First-principles data

Crystal & Symmetry & Case & Functional & Remark & Result & measured \\
\hline
CoSi2 & - & (111) film, about 9 Å thick, with Fe for the outermost Si & DFT-PBEsol & - & mean distance to the nearest neighbour 2.272 Å; distance from a replaced site to the nearest atom of the rest of the film 2.284 Å & - \\
N$_{2}$TaW & P$\bar{6}$m2, No. 187 & (11$\bar{2}$0) surface, 5.8 Å thick film & DFT-PBEsol & - & mean distance to the nearest neighbour 2.080 Å; distance between the film's outermost nuclei 4.194 Å; shortest distance between two atoms 2.023 Å & - \\
θ-Al2O3 & C2/m & (100) surface, 5.8 Å film & MACE-MPA-0 (machine-learned potential) & - & surface energy 0.58 J/m2 & Al2O3 (phase not stated): mean surface energy = 0.9 J/m² \\
AlB2-type B$_{2}$Ta & - & neutral B vacancy, biaxially strained by +0.75% in the (0001) plane, supercell of 24 atoms, boron-rich & DFT-PBE & - & defect formation energy -0.27 eV & - \\
Al$_{2}$In$_{2}$KNa$_{3}$ & P$\bar{4}$m2, No. 115 & - & DFT-PBE & - & computed band gap 0.00 eV & - \\
B$_{2}$MnV & Amm2, No. 38 & - & DFT-r2SCAN & doubtful & volume 8.8 Å³/atom & - \\
MgCdZn2Si2O8 & C2/m & - & DFT-PBEsol & - & mean electron mass 0.31 m_e & - \\
CoCu & P$\bar{6}$m2, No. 187 & (11$\bar{2}$0) surface, 8.6 Å thick film & DFT-PBEsol & - & net moment 0.85 μB/atom & - \\
ordered WTe$_{0.5}$Se$_{1.5}$ & P3m1, No. 156 & - & DFT (LDA) & - & volume 20.8 Å³/atom & - \\
TiWRuCu & P4mm & - & MACE-MPA-0 (machine-learned potential) & - & volume 14.3 Å³/atom & - \\
MoSSe$_{3}$Sn & Cm, No. 8 & 2D sheet, 2L & PBE+D3(BJ) & - & cleavage energy 0.48 J/m2 & - \\
Cu2Sb-type AlGeMn & - & (100) surface, 9.6 Å thick film & DFT (LDA) & - & work function 4.59 eV & - \\
AuNiSn & I4/mmm, No. 139 & (001) surface, 6.3 Å thick film & DFT (LDA) & - & work function 4.71 eV & - \\
CrMo$_{2}$N$_{3}$ & P$\bar{6}$m2, No. 187 & Sb replacing Mo, 12.5% Sb substitution & DFT (LDA) & - & density of states within about 0.4 eV of the Fermi level 0.630 states/eV per atom & - \\
wurtzite CdSe & P6$_{3}$mc, No. 186 & (11$\bar{2}$0) surface, 8.6 Å thick film & BLYP+D3(BJ) & - & surface energy 0.53 J/m2 & - \\
Cd$_{5}$SSe$_{2}$Te$_{2}$ & R3m, No. 160 & (11$\bar{2}$0) surface, 6.7 Å thick film & DFT-PBE & - & mean distance to the nearest neighbour 2.640 Å; distance between the film's outermost nuclei 5.128 Å; shortest distance between two atoms 2.494 Å & - \\